Calculated properties

Task: estimate the r²SCAN+rVV10 result for Ca2Bi10O17 in P1.
Answer: net magnetization 0.00 μB/atom